First-principles data

| Crystal | Symmetry | System | Method | Computed widest gap near the Fermi level [eV] | Computed gap between filled and empty levels [eV] |
|---|---|---|---|---|---|
| LiOH | P4/nmm | under -1% of biaxial strain in the (001) plane | HSE06 | 6.242 | 6.242 |